Calculated properties

CdZn3Ca8Si4 (No. 221) / r²SCAN / excess enthalpy over a mechanical mixture of Fm-3m Ca2ZnSi and Fm-3m Ca2CdSi: 0.751 meV atom⁻¹